Computed values

DFT-HSE06 run on wadsleyite (Mg2SiO4) (space group Imma) finished: magnetic moment = 0.00 μB per atom
DFT-r2SCAN run on NiFe4Te4 (space group I4/m, No. 87) finished: magnetic moment = 0.00 μB per atom
r2SCAN+rVV10 run on Zr6Mo12O47Se (space group Cm, No. 8) finished: magnetic moment = 0.00 μB per atom
DFT-r2SCAN run on RhAuGa3 (space group P3m1, No. 156) finished: magnetic moment = 0.00 μB per atom